DFT results

Sr₂Ag₄GaSn₃ (C222, No. 21), substitutional La impurity at the Sr site (La_Sr), 1 of 6 replaced / r2SCAN / average nearest-neighbor distance at the 16-coordinate dopant site 3.589 Å
Sc₃ZrCo₈ (R3m, No. 160), substitutional Cd impurity at the Sc site (Cd_Sc) (next to 12 Co, 1 Sc and 3 Zr), 1 of 9 replaced / r2SCAN (remark: doubtful: the cells may be in different spin or electronic states, so their differences needn't come from the stated change) / average nearest-neighbor distance at the 16-coordinate dopant site 2.882 Å
Ag₄BiSb (F-43m, No. 216), substitutional Si impurity at the Bi site (Si_Bi), 1 of 4 replaced / r2SCAN / average nearest-neighbor distance at the 16-coordinate dopant site 3.255 Å / change in cell volume per atom 0.741 %
Cu₄InSb (F-43m, No. 216), substitutional Pb impurity at the Sb site (Pb_Sb), 1 of 4 replaced / r2SCAN (remark: doubtful: the k-mesh, or the interpolation on it, may be too coarse) / average nearest-neighbor distance at the 16-coordinate dopant site 3.038 Å